Simulation summary

β-Si3N4, Fe_Si defect, charge -2, spin 2, about Cs symmetry, nucleus: N with 2 Si at 1.65 Å and 1 Fe at 1.95 Å, 1.95 Å from the atom with the most spin by hybrid DFT (HSE06) → principal ¹⁴N hyperfine value (smallest in size) 1.64 MHz, principal ¹⁴N hyperfine value (middle in size) 2.68 MHz, principal ¹⁴N hyperfine value (largest in size) 3.97 MHz, core-polarization part of the isotropic ¹⁴N hyperfine coupling -0.57 MHz